The reaction O-H* + (O)2BCl* → (O)3B* + HCl (later ligand exchange; following O-H* + BCl3 → O-BCl2* + HCl and then O-H* + O-BCl2* → (O)2BCl* + HCl; the grafted B is bonded to two O of the surface) on amorphous SiO2 with an areal OH density of 4.1 groups/nm² (1.45 nm² simulation cell) was studied in transition-state theory on ωB97M-V//r²SCAN+rVV10 (remark: r2SCAN+rVV10 missed its lab check on barriers; may be largely strain; one patch of a glass that a learned potential made), where its log10 of the rate constant of crossing the barrier in s⁻¹ (from the start of the path, 100 °C) equals -12.7, its log10 of the rate constant of crossing the barrier in s⁻¹ (from the start of the path, 200 °C) equals -7.4, its log10 of the rate constant of crossing the barrier in s⁻¹ (from the start of the path, 300 °C) equals -4.0 and its log10 of the rate constant of crossing the barrier in s⁻¹ (from the start of the path, 400 °C) equals -1.6.

Within ωB97M-V/SMD//B3LYP-D4, transition state 1 in the aqueous-phase Si–O scission of the SiO2 model cluster SiF3-OSi(OSiH3)3 by H3PO4 (3 further explicit waters, etchant at 1 mol/L, associative path; at this point: Si-O forms) is found to have a Si-O Wiberg bond order (bond to the leaving group) of 0.74, an intrinsic atomic orbital charge on the central Si of 2.08 e, an intrinsic atomic orbital charge on the leaving O of -1.01 e and a Si-O Wiberg bond order (forming bond) of 0.22.

Within DFT (r2SCAN), the asymmetric 34.3° tilt grain boundary about [110], (-6 6 5)/(1 -1 -3) in bcc Mo (remark: not checked against measurements) is found to have a grain boundary energy of 2.19 J/m².

Reacted SnCl4 (split into Cl3Sn (on Si) and Cl (on Si)) on (2×1)-reconstructed Si(100) surface with each dimer atom capped by one H (adsorbed at a surface density of 0.85 × 10¹⁴ per cm²) was studied in r²SCAN on r²SCAN+rVV10 geometries (remark: other products may be lower), where its shift of the vacuum level by the adsorbate (relative to the adsorbate-free surface) equals 1.00 eV.